DFT results

Formula	Space group	Functional	Mean electron effective mass [electron masses]
Be<sub>7</sub>HgS<sub>5</sub>Se<sub>3</sub>	P3m1, #156	hybrid DFT (HSE06)	0.90